First-principles data

We ran r2SCAN-D4/SMD//B3LYP-D4 with 12 explicit outer waters on the aqueous half-reaction [Ir(NH3)3(H2O)3]⁴⁺ + e⁻ ⇌ [Ir(NH3)3(H2O)3]³⁺ (remark: the method's mean absolute error on like measurements is 0.30 V; a ligand is largely a radical, so the oxidation state is only formal) and found that its standard reduction potential vs. SHE is 3.01 V.

We ran r2SCAN-D4/SMD//B3LYP-D4 with no outer waters and a literature proton hydration energy on the aqueous half-reaction [Ce(H2O)9]⁴⁺ + e⁻ ⇌ [Ce(H2O)8]³⁺ + H2O (remark: the same calculation in ωB97M-V/SMD missed its lab check; the method's mean absolute error on like measurements is 0.26 V; Ce's f orbital was held fixed, which can move it by several kJ/mol) and found that its standard reduction potential vs. SHE is 1.81 V.

When the half-reaction [VO2(H2O)4]⁺(aq) + H⁺(aq) + e⁻ → [VO(OH)(H2O)4]⁺(aq) is calculated with r2SCAN-D4/SMD//B3LYP-D4 with no outer waters (remark: the same calculation in ωB97M-V/SMD missed its lab check; the method's mean absolute error on like measurements is 0.26 V), the standard reduction potential vs. SHE is 0.52 V.

We ran ωB97M-V/SMD//B3LYP-D4 with 12 explicit outer waters on the aqueous half-reaction [Co(OH)(H2O)5]²⁺ + e⁻ ⇌ [Co(OH)(H2O)5]⁺ (remark: the method's mean absolute error on like measurements is 0.19 V) and found that its standard reduction potential vs. SHE is 1.47 V.